DFT results

With HSE06 hybrid DFT, we obtain for the (100) surface plane of Co5Pt4 in No. 139 (film thickness 7.8 Å) (remark: doubtful: it includes the strain energy of another functional's geometry) a surface energy γ of 1.7 J/m².
With DFT (PBEsol), we obtain for CsCl-type iron monosilicide a heat of formation of -0.6 eV/atom. In experiments on FeSi (FeSi type, P213), the formation enthalpy is -19.2 kcal/mol.
With DFT (PBEsol), we obtain for a neutral S-on-Se antisite (SSe) in Ge3SSeTe in No. 8 (24-atom host supercell, chemical potentials taken from the elemental phases) an E_form of 0.0 eV.
With r2SCAN meta-GGA, we obtain for Sc3Hf2ZrIr6 in Cmmm a ρ of 14.04 g cm⁻³, an average nearest-neighbor distance ⟨dNN⟩ of 2.808 angstrom, a cell length a of 4.424 angstrom, a unit-cell edge length b of 13.26 angstrom, a cell length c of 6.999 angstrom and an average distance from Hf to its 14 nearest neighbors of 2.996 angstrom.